DFT results

| Formula | Symmetry | Case | Method | Net moment [μB/atom] |
|---|---|---|---|---|
| Fe3CoPtNi | P4mm | -0.5% biaxial strain in the (001) plane | revPBE | 1.8 |